At the r2SCAN level, Hg$_{3}$PI$_{3}$ (Pm) (in the unit cell of Hg$_{3}$AsI$_{3}$) shows an average nearest-neighbor distance of 2.663 Å and a mean distance d$_{avg}$ of the 4 nearest atoms from the P site of 2.487 Å. At the SevenNet-l3i5 (machine-learned potential) level, SiW$_{2}$AlC$_{2}$ (P6$_{3}$/mmc) shows a G$_{Hill}$ of 33.00 GPa, an isotropic Young's modulus in the Voigt–Reuss–Hill (VRH) scheme of 95.25 GPa, an elastic constant C$_{11}$ of 356.3 GPa, an elastic constant C$_{12}$ of 328.7 GPa, an elastic constant C$_{13}$ of 197.8 GPa and an elastic constant C$_{33}$ of 370.0 GPa. According to r2SCAN, CeRhIn (P$\bar{6}$2m) ((0001) biaxial strain, ε = +0.75%) has a strain along the (0001) plane normal of -0.976 %. According to HSE06+BSE, Rb$_{2}$LiAsF$_{6}$ (Fm$\bar{3}$m) (ε_[001] = -3.6%, uniaxial) has a binding energy of the lowest Q = 0 exciton of 1.578 eV, an energy of the lowest optically active exciton of 4.692 eV and a refractive index at 589 nm including excitonic effects of 1.684. At the r2SCAN+D3(BJ) level, CI$_{3}$F$_{3}$Si (C2/m) shows a calculated band-gap energy of 3.3 eV. At the PBEsol level, In$_{3}$AlP$_{2}$As$_{2}$ (P3m1) shows a formation enthalpy of -0.2 eV atom⁻¹. At the SCAN level, CaMg$_{2}$Hf$_{9}$P$_{3}$ (P$\bar{3}$m1) shows a DOS within ~0.4 eV of E$_{F}$ of 0.643 states/eV per atom. According to r2SCAN, YTlSe$_{2}$ (R$\bar{3}$m) (in the unit cell of ScTlSe$_{2}$) has an average nearest-neighbor distance of 2.906 Å and a mean distance d$_{avg}$ of the 6 nearest atoms from the Y site of 2.812 Å. According to HSE06, ZnSnGePAs (P1) ((001) biaxial strain, ε = -1%) has a calculated band-gap energy of 0.3 eV. According to PET-MAD-S 1.6+D3(BJ) (machine-learned potential), KBaAs (F$\bar{4}$3m) has a lowest optical phonon frequency at Γ (imaginary shown as negative) of 107.9 cm^-1. According to HSE06, TiPt$_{2}$Al (P4/mmm) has an elastic Debye temperature θ$_{D}$ of 352.9 K. At the r2SCAN level, Fe$_{3}$Pb (P6$_{3}$/mmc) shows a formation enthalpy of 0.3 eV atom⁻¹. At the PBEsol level, Cs2CaMn2Te4 (C2/m) shows a magnetization M of 0.0 Bohr magnetons per atom. At the r2SCAN level, W2RuCo2Si4 (P3m1) shows a ρ of 8.957 g/cm³, an average nearest-neighbor distance of 2.381 Å, a lattice parameter a of 3.939 Å, a lattice parameter c of 9.642 Å and a mean distance d$_{avg}$ of the 8 nearest atoms from the Co site of 2.394 Å. At the HSE06 level, Pt2Ge2TeSe (P21) shows a shortest Te nearest-neighbour distance of 2.611 Å and a longest center-to-vertex distance in the Te coordination polyhedron of 2.639 Å. According to r2SCAN+D4, C2As2F12N2Te4 (P21/c) has an atomic volume of 19 Å3/atom.